{"compound": "CdSnO2(OH)2", "space_group": "C2/m, no. 12", "method": "r2SCAN meta-GGA", "magnetic moment [μ_B/atom]": 0.00}
{"compound": "YCuSe2", "space_group": "P3m1, no. 156", "method": "r2SCAN meta-GGA", "crystal density [g/cm³]": 5.59, "E_compound − E_competing phases [meV atom⁻¹]": 12, "cohesive energy [eV/atom]": 4.70, "lab value": "YCuSe2 (trigonal, P-3): density = 5.57 g/cm³ (X-ray)"}
{"compound": "HgCrO4", "space_group": "P21/c", "method": "r2SCAN meta-GGA", "enthalpy of formation [eV/atom]": -1.32}
{"compound": "triclinic CaGe2O5", "method": "HSE06 hybrid DFT", "magnetic moment [μ_B/atom]": 0.00}
{"compound": "CsTaWO6", "space_group": "Imma, no. 74", "method": "r2SCAN meta-GGA", "enthalpy of formation [eV/atom]": -2.73}
{"compound": "Cs2Y2Ti3O10", "space_group": "C2/c, no. 15", "method": "r2SCAN+U+rVV10", "shear modulus G [GPa]": 47, "Young's modulus [GPa]": 118}
{"compound": "Ti3W2C4N", "space_group": "P63mc", "method": "r2SCAN meta-GGA", "shear modulus G [GPa]": 227, "Young's modulus [GPa]": 551}
{"compound": "GaAlO3", "space_group": "P21/c", "system": "(10-1) surface", "method": "r2SCAN meta-GGA", "specific surface energy [J/m2]": 1.51}